Calculated properties

CaAg2Se2 (P-3m1), (11-20) surface, thickness t = 8.6 Å by HSE06 -> mean distance to the nearest neighbour 2.711 Å, distance between the film's outermost nuclei 6.771 Å, shortest distance between two atoms 2.651 Å
CaMgZn2Al (I-4m2), (100) surface, 12.6 Å film by r2SCAN -> mean distance to the nearest neighbour 2.652 Å, distance between the film's outermost nuclei 10.60 Å, shortest distance between two atoms 2.430 Å
Sc2Ru3In (Cmmm), (100) surface, thickness t = 4.4 Å by r2SCAN -> mean distance to the nearest neighbour 2.587 Å, distance between the film's outermost nuclei 3.003 Å, shortest distance between two atoms 2.396 Å
Ag2Cu7Al3 (Imm2), (010) surface, 5.5 Å film by r2SCAN -> mean distance to the nearest neighbour 2.584 Å, distance between the film's outermost nuclei 3.992 Å, shortest distance between two atoms 2.518 Å
Ba2AuCu (Amm2), (010) surface, thickness t = 9.1 Å by r2SCAN -> mean distance to the nearest neighbour 2.955 Å, distance between the film's outermost nuclei 7.055 Å, shortest distance between two atoms 2.656 Å
MgPt4Pd4 (I4/mmm), (110) surface, thickness t = 11.8 Å by r2SCAN -> mean distance to the nearest neighbour 2.734 Å, distance between the film's outermost nuclei 9.947 Å, shortest distance between two atoms 2.717 Å
TaFeRhZn (F-43m), (110) surface, thickness t = 6.4 Å by r2SCAN -> mean distance to the nearest neighbour 2.547 Å, distance between the film's outermost nuclei 4.664 Å, shortest distance between two atoms 2.514 Å
Sc2ZrIn, (100)-oriented film, t_film ≈ 13 Å, surface ∥ parent {110}_tet, Li replacing the outermost Sc by PBEsol -> mean distance to the nearest neighbour 3.016 Å, height between the outermost atoms 11.30 Å, distance from a replaced site to the nearest atom of the rest of the film 3.045 Å
Sb6S4Se2Te3 (Cm), nanosheet, 2 layers thick by r²SCAN+D3(BJ) -> mean distance to the nearest neighbour 2.775 Å, height between the outermost atoms 17.01 Å, mean spacing of the layers 9.863 Å
MgPb4S4Se (C2/m), (100) surface, thickness t = 11.8 Å by HSE06 -> mean distance to the nearest neighbour 2.650 Å, distance between the film's outermost nuclei 10.14 Å, shortest distance between two atoms 2.443 Å
InGaSb2 (Pmc21), (110) surface, 15.4 Å film by r2SCAN -> mean distance to the nearest neighbour 2.683 Å, distance between the film's outermost nuclei 13.44 Å, shortest distance between two atoms 2.576 Å
Zr4ZnIn (C2/m), (110) surface, thickness t = 7.2 Å by r2SCAN -> mean distance to the nearest neighbour 2.866 Å, distance between the film's outermost nuclei 5.271 Å, shortest distance between two atoms 2.803 Å
ScFe4Si2 (P42/mnm), (001) surface, thickness t = 3.7 Å by PBEsol -> mean distance to the nearest neighbour 2.382 Å, distance between the film's outermost nuclei 2.400 Å, shortest distance between two atoms 2.277 Å
Co3Pt3Ni2 (Immm), (100) surface, thickness t = 3.6 Å by PBEsol -> mean distance to the nearest neighbour 2.440 Å, distance between the film's outermost nuclei 2.484 Å, shortest distance between two atoms 2.400 Å
MoGeSi (P4/nmm), (101) surface, thickness t = 12.4 Å by r2SCAN -> mean distance to the nearest neighbour 2.527 Å, distance between the film's outermost nuclei 11.12 Å, shortest distance between two atoms 2.427 Å
SrNiCuSi (P-6m2), (11-20) surface, thickness t = 8.1 Å by r2SCAN -> mean distance to the nearest neighbour 2.470 Å, distance between the film's outermost nuclei 7.217 Å, shortest distance between two atoms 2.216 Å
HfZr2N (R-3m), (11-20) surface, thickness t = 6.4 Å by r2SCAN -> mean distance to the nearest neighbour 2.362 Å, distance between the film's outermost nuclei 4.834 Å, shortest distance between two atoms 2.069 Å
Cu2Al (P-3m1), (10-10) surface, thickness t = 3.6 Å by r2SCAN -> mean distance to the nearest neighbour 2.400 Å, distance between the film's outermost nuclei 2.647 Å, shortest distance between two atoms 2.340 Å
Sr2YCu3O6, (101) film, about 11 Å thick (on the ordered crystal's own axes), with Ag for the outermost Cu by PBEsol -> mean distance to the nearest neighbour 1.997 Å, height between the outermost atoms 10.26 Å, distance from a replaced site to the nearest atom of the rest of the film 2.009 Å
theta-Al2Cu, (101) surface, thickness t = 5.6 Å by r2SCAN -> mean distance to the nearest neighbour 2.462 Å, distance between the film's outermost nuclei 4.205 Å, shortest distance between two atoms 2.412 Å
Sc2Fe3Cu (P63/mmc), (10-10) surface, thickness t = 8.3 Å by r2SCAN -> mean distance to the nearest neighbour 2.542 Å, distance between the film's outermost nuclei 7.122 Å, shortest distance between two atoms 2.344 Å
SrLa4Ag5 (P4/mmm), (110) surface, thickness t = 8.0 Å by r2SCAN -> mean distance to the nearest neighbour 3.189 Å, distance between the film's outermost nuclei 5.610 Å, shortest distance between two atoms 3.072 Å
WAl, (001)-oriented film, t_film ≈ 12 Å, surface ∥ parent {100}_cubic, outermost Al → Si by PBEsol -> mean distance to the nearest neighbour 2.628 Å, height between the outermost atoms 9.760 Å, distance from a replaced site to the nearest atom of the rest of the film 2.566 Å
NbRh5, (100)-oriented film, about 8 Å thick, with hafnium in place of the outermost niobium by PBEsol -> mean distance to the nearest neighbour 2.639 Å, height between the outermost atoms 5.870 Å, distance from a replaced site to the nearest atom of the rest of the film 2.694 Å